First-principles data

Within DFT-r2SCAN, Y4AuSe2S [P2/m, No. 10] is found to have a density of states at the Fermi level with spin-orbit coupling of 0.50 per eV per atom.
La2Fe5Co12 [R-3m, No. 166] was studied in DFT-r2SCAN, where its saturation magnetisation μ_0M_s equals 1.49 T and its Fermi-level spin polarization equals -63 %.
Within r2SCAN shifted to the HSE06 gap, Al2GeO4 [Ama2, No. 40] is found to have a long-wavelength refractive index of 1.75, an optical dielectric constant of 3.06, a RI at 589 nm of 1.78, an optical anisotropy Δn in the long-wavelength limit of 0.091, a birefringence at a wavelength of 589 nm of 0.103 and a V-number of 33.
Within DFT-r2SCAN, Hf2RhGe [P21/m] is found to have an average Bader charge of Hf of 1.61 e, an average Bader charge of Rh of -1.86 e and an average Bader charge of Ge of -1.35 e.
Within DFT-r2SCAN, Ni3RhGa4 [R3] is found to have an average Bader charge of Ni of -0.27 e, an average Bader charge of Rh of -0.78 e and an average Bader charge of Ga of 0.40 e.
Within DFT-r2SCAN, La2Zn7Ga [P-4m2, No. 115] is found to have a rigidity modulus of 37.6 GPa, a modulus of elasticity in tension of 96.9 GPa, a Poisson's ratio ν of 0.29, a D_calc of 6.89 g/cc, a bulk modulus (K) of 76.5 GPa and a universal anisotropy index A^U of 0.87.
K5SbO4F2 [Amm2, No. 38] was studied in DFT-r2SCAN, where its average volume per atom equals 20.1 Å3/atom.
Within DFT-r2SCAN, La2MgGaN [P4/mmm, No. 123] is found to have an average volume per atom of 22.8 Å3/atom.
Within DFT-r2SCAN, YSc2Ag [Pnma, No. 62] is found to have a bare intraband plasma frequency ħω_p of 1.33 eV, a lowest of the three principal unscreened plasma energies of 1.14 eV, a lowest bulk plasmon energy of 12.09 eV, a LSPR quality factor −ε′/ε″ (λ = 633 nm) of 0.22, a fraction of incident sunlight absorbed by an opaque specimen of 43 % and a luminous transmittance T_lum for a 10 nm thin film of 29 %.
Within r2SCAN+rVV10, C15H11ClN2O3 [P-1, No. 2] is found to have an effective mass of holes at an angle of 13° to [110] of 46 m₀.
Pr3Os [Pnma, No. 62] was studied in DFT-r2SCAN, where its incompressibility equals 49 GPa.
Within DFT-r2SCAN, Hf6RuIn2 [P-62m, No. 189] (remark: metallic, and in good metals electrons carry most of the heat) is found to have a bulk/shear modulus ratio of 2.45, a longitudinal sound velocity v_L of 3.84 km s⁻¹, a shear sound velocity of 1.98 km s⁻¹, an average sound velocity of 2.21 km s⁻¹, a characteristic Debye temperature Θ of 238 K and a minimum lattice contribution to the thermal conductivity of 0.57 W/(m·K).
Within DFT-r2SCAN, PbMnPa2O8 [Cmmm, No. 65] is found to have a m*_h,∥c of 0.45 m₀ and a hole effective mass along the b axis of 0.79 m₀.
MoFeIr6 [P4/mmm] was studied in DFT-r2SCAN, where its average volume per atom equals 14.2 Å3/atom.
Within r2SCAN+U, Sr2La6Cu3IrO16 [C2/m, No. 12] is found to have a 5d-projected electron count per Ir site in the occupied bands of 6.7, a normalized first moment of the occupied Ir 5d projected density of states about the VBM of -3.48 eV, a 2p-projected electron count per O site in the occupied bands of 4.9 and a normalized first moment of the occupied O 2p projected density of states about the VBM of -3.11 eV.
Within DFT-r2SCAN, YSc2MgPt4 [R-3m, No. 166] is found to have an average Bader charge of Y of 1.78 e, an average Bader charge of Sc of 1.66 e, an average Bader charge of Mg of 1.62 e and an average Bader charge of Pt of -1.68 e.